{"compound": "Y3MgRu", "space_group": "Fmmm", "method": "r²SCAN", "cell volume per atom [Å³ per atom]": 26.2}
{"compound": "Ru4RhPt4", "space_group": "I4/mmm", "method": "r²SCAN", "ρλ product along the least favorable axis [×10⁻¹⁶ Ω m²]": 8.51}
{"compound": "Cu4Ag2Au5", "space_group": "C2/m", "method": "r²SCAN", "unscreened Drude plasma energy [eV]": 7.81, "unscreened plasma energy (minimum over polarisation directions) [eV]": 7.49, "plasmonic quality factor −ε1/ε2 at 633 nm": 1.8, "solar absorptance αs (opaque) [%]": 21, "fraction of daylight transmitted by a 10-nm-thick film [%]": 46, "spectral width of the indefinite-permittivity range [eV]": 0.00}
{"compound": "tetragonal In1 Ir1 O6 Ti1", "space_group": "P42nm", "method": "r²SCAN", "absolute local spin moment on Ir including SOC [μ_B]": 0.68}
{"compound": "rhombohedral Ni2 Pt1 Si4", "space_group": "R-3m", "method": "r²SCAN", "heat of formation [eV atom⁻¹]": -0.48}
{"compound": "triclinic Au1 Cl6 I1", "space_group": "P-1", "method": "r2SCAN+rVV10", "m*h (20° off [1−1−1]) [m_e]": 1.4, "m*h (13° off [11−1]) [m_e]": 2.9, "m*h (22° off [101]) [m_e]": 3.8}
{"compound": "Sr2BiAlTe5", "space_group": "Cmc21", "method": "r2SCAN shifted to the HSE06 gap+SOC", "calculated blueshift of the absorption onset from the bandgap [eV]": 0.16, "absorption threshold for vertical transitions at α = 10 μm⁻¹ [eV]": 1.66, "α_dir(589 nm) [per μm]": 22, "ideal PCE at 0.5 μm absorber thickness (direct transitions only) [%]": 28.2}
{"compound": "rhombohedral Ag1 Br6 Ca2 Tl1", "space_group": "R3", "method": "r2SCAN+rVV10", "cell volume per atom [Å³ per atom]": 31.8}
{"compound": "tetragonal Cu1 O2 Rb5 Te1", "space_group": "P4/mmm", "method": "r2SCAN+rVV10", "Rb 4p orbital occupancy per atom": 6.0, "rubidium 4p band centre (filled states only, valence band top at zero) [eV]": -11.80, "Cu 3d orbital occupancy per atom": 9.5, "copper 3d band centre (filled states only, valence band top at zero) [eV]": -1.94, "O 2p orbital occupancy per atom": 5.3, "oxygen 2p band centre (filled states only, valence band top at zero) [eV]": -2.19}
{"compound": "monoclinic H1 Ir1 S2", "space_group": "P21/m", "method": "r2SCAN+rVV10", "calculated band gap Eg [eV]": 1.44}
{"compound": "cubic B3 Ca1 N6 Sr4", "space_group": "Im-3m", "method": "r²SCAN", "highest N NQR frequency [MHz]": 0.331}
{"compound": "tetragonal Al3 Ca1 Mg1", "space_group": "I-4m2", "method": "r²SCAN", "unscreened plasma frequency [eV]": 4.37, "square root of the mean-square Fermi velocity [×10⁵ m/s]": 8.51, "λ × ρ0 [×10⁻¹⁶ Ω m²]": 22.7, "lowest plasma frequency ωp [eV]": 2.96, "largest principal value of ωp [eV]": 4.93, "ρλ along the most favorable axis [×10⁻¹⁶ Ω m²]": 18.1}
{"compound": "orthorhombic B7 Br1 Co3 O13", "space_group": "F222", "method": "r2SCAN+U", "average Co Bader charge [e]": 1.43, "average B Bader charge [e]": 2.43, "average O Bader charge [e]": -1.59, "average Br Bader charge [e]": -0.68}
{"compound": "β-SrCN2", "method": "r2SCAN shifted to the HSE06 gap", "absorption threshold for vertical transitions at α = 1 μm⁻¹ [eV]": 5.48, "calculated blueshift of the absorption onset from the bandgap [eV]": 1.09, "absorption threshold for vertical transitions at α = 10 μm⁻¹ [eV]": 6.00, "α_dir(589 nm) [per μm]": 0.00, "ideal PCE at 0.5 μm absorber thickness (direct transitions only) [%]": 0.0}
{"compound": "trigonal Co1 O9 Sr3 Ti2", "space_group": "P-3m1", "method": "r2SCAN+U", "cell volume per atom [Å³ per atom]": 11.5}
{"compound": "monoclinic Ca1 F4 V1", "space_group": "C2/c", "method": "r2SCAN+U", "NV (300 K) [per cm³]": 1.8e+21, "VB1–VB2 splitting in the spin channel of the VBM [eV]": 0.00}